{"compound": "diamond cubic silicon", "system": "tungsten in an interstitial position", "method": "r²SCAN", "distance from the W atom to its nearest neighbour, Si (charge +2) [Å]": 2.41, "distance from the W atom to its nearest neighbour, Si (charge +1) [Å]": 2.40, "distance from the W atom to its nearest neighbour, Si (charge 0) [Å]": 2.40}
{"compound": "zinc-blende GeSi", "space_group": "F4̄3m", "system": "tungsten in an interstitial position", "method": "DD-RSH-CAM", "distance from the W atom to its nearest neighbour, Si (charge +1) [Å]": 2.40, "distance from the W atom to its nearest neighbour, Si (charge 0) [Å]": 2.41}
{"compound": "FeSi-type ruthenium monosilicide", "space_group": "P2₁3", "system": "tungsten in an interstitial position", "method": "DD-RSH-CAM", "remark": "this charge state isn't settled", "distance from the W atom to its nearest neighbour, Si (charge +2) [Å]": 2.30}
{"compound": "3C-silicon carbide", "space_group": "F4̄3m", "system": "tungsten-on-carbon substitution", "method": "DD-RSH-CAM", "distance from the W atom to its nearest neighbour, Si (charge 0) [Å]": 2.23, "displacement of the W atom from the lattice site (charge 0) [Å]": 1.06}
{"compound": "GeSi₃", "space_group": "P4̄m2", "system": "tungsten-on-germanium substitution, an ordered alloy", "method": "r²SCAN", "distance from the W atom to its nearest neighbour, Si (charge 0) [Å]": 2.45, "displacement of the W atom from the lattice site (charge 0) [Å]": 0.03, "distance from the W atom to its nearest neighbour, Si (charge -1) [Å]": 2.40, "displacement of the W atom from the lattice site (charge -1) [Å]": 0.03}